- the gas-phase ion-pair formation e⁻ + TaCl5(NH3) → TaCl4(NH3)⁺ + Cl⁻ + e⁻: B2GP-PLYP-D3(BJ)//ωB97X-D3(BJ) (remark: not checked against measurements) minimum energy thermochemically required for the reaction at 0 K 6.92 eV
- process ScH(g) + e⁻ → Sc⁺(g) + H(g) + 2e⁻: CCSD(T)//ωB97X-D3(BJ) (remark: not checked against measurements; a ground state's spin is unsure) minimum energy thermochemically required for the reaction at 0 K 8.82 eV
- gas-phase dissociative electron attachment e⁻ + Si(OMe)3(OtBu) → Si(OMe)3⁻ + OtBu: ωB97M-V//ωB97X-D3(BJ) (remark: not checked against measurements) minimum energy thermochemically required for the reaction at 0 K 3.96 eV
- gas-phase ion-pair formation e⁻ + GaH2Me → GaHMe⁺ + H⁻ + e⁻: ωB97M-V//ωB97X-D3(BJ) (remark: not checked against measurements) minimum energy thermochemically required for the reaction at 0 K 9.03 eV
- dissociative electron attachment to gas-phase CrBr₂ yielding Br⁻ and CrBr: r2SCAN-D4//ωB97X-D3(BJ) (remark: not checked against measurements) minimum energy thermochemically required for the reaction at 0 K -0.08 eV
- reaction HfF₂(NH₂)(g) + e⁻ → HfF(NH₂)⁺(g) + F⁻(g) + e⁻: CCSD(T)//ωB97X-D3(BJ) (remark: not checked against measurements) minimum energy thermochemically required for the reaction at 0 K 10.35 eV
- the gas-phase dissociative ionization e⁻ + Ir(C2H4)(CO) → Ir(CO) + C2H4⁺ + 2 e⁻: r2SCAN-D4//ωB97X-D3(BJ) (remark: not checked against measurements) minimum energy thermochemically required for the reaction at 0 K 11.95 eV
- gas-phase electron-impact dissociative ionization e + SnBr₃I → SnBr₂I⁺ + Br + 2e: ωB97M-V//ωB97X-D3(BJ) (remark: not checked against measurements) minimum energy thermochemically required for the reaction at 0 K 10.92 eV
- the gas-phase dissociative electron attachment e⁻ + InMeI → InI⁻ + CH3: B2GP-PLYP-D3(BJ)//ωB97X-D3(BJ) (remark: not checked against measurements) minimum energy thermochemically required for the reaction at 0 K -0.07 eV
- gas-phase dissociative electron attachment e⁻ + HfCpBr → HfCp + Br⁻: PBE0-D3(BJ)//ωB97X-D3(BJ) (remark: not checked against measurements; a ground state's spin is unsure) minimum energy thermochemically required for the reaction at 0 K 1.56 eV
- the gas-phase dissociative ionization e⁻ + Sc(OH)2 → Sc(OH) + OH⁺ + 2 e⁻: PBE0-D3(BJ)//ωB97X-D3(BJ) (remark: not checked against measurements) minimum energy thermochemically required for the reaction at 0 K 18.10 eV
- dissociative electron attachment to gas-phase GeClI yielding GeI⁻ + Cl: ωB97M-V//ωB97X-D3(BJ) (remark: not checked against measurements) minimum energy thermochemically required for the reaction at 0 K 2.48 eV
- the gas-phase dissociative ionization e⁻ + W(C6H6) → W⁺ + C6H6 + 2 e⁻: ωB97M-V//ωB97X-D3(BJ) (remark: not checked against measurements; a ground state's spin is unsure) minimum energy thermochemically required for the reaction at 0 K 9.52 eV
- the gas-phase dissociative ionization e⁻ + Ti(OMe)3 → Ti(OMe)2 + OCH3⁺ (rearranged) + 2 e⁻: PBE0-D3(BJ)//ωB97X-D3(BJ) (remark: not checked against measurements) minimum energy thermochemically required for the reaction at 0 K 11.81 eV
- the gas-phase ion-pair formation e⁻ + Si(NMe2)(OEt) → Si(NMe2)⁺ + OEt⁻ + e⁻: ωB97M-V//ωB97X-D3(BJ) (remark: not checked against measurements) minimum energy thermochemically required for the reaction at 0 K 9.28 eV
- the gas-phase dissociative ionization e⁻ + PdBr2 → PdBr⁺ + Br + 2 e⁻: ωB97M-V//ωB97X-D3(BJ) (remark: not checked against measurements; unsure, as CCSD(T) disagrees; includes a large, rough spin-orbit shift) minimum energy thermochemically required for the reaction at 0 K 10.83 eV